Calculated properties

[r2SCAN] CaAl2SiO6 (Cc), at 300 K: lattice thermal conductivity within one 100 nm grain (a) = 4.9 W/(m K), lattice thermal conductivity within one 100 nm grain (b) = 5.2 W/(m K), lattice thermal conductivity within one 100 nm grain (c) = 6.6 W/(m K)
[r²SCAN+rVV10] ordered Hf0.5Ti0.5S3 (Pm), at 300 K: lattice thermal conductivity within one 100 nm grain (a) = 5.1 W/(m K), lattice thermal conductivity within one 100 nm grain (b) = 9.2 W/(m K), lattice thermal conductivity within one 100 nm grain (c) = 0.67 W/(m K)